Computed values

Calculations on the Y-Rh-Ga compound Y₂Rh₃Ga (R-3m, rhombohedral) with DFT-r2SCAN yield an unscreened plasma energy of the conduction electrons of 3.92 eV, a minimum Drude plasma frequency over polarization directions of 3.35 eV, an energy of the lowest plasmon mode of 11.61 eV, a localized surface plasmon resonance quality factor −ε1/ε2 at 633 nm of 0.07, a total solar absorptance of an opaque surface of 40 % and a fraction of daylight transmitted by a 10-nm-thick film of 18 %.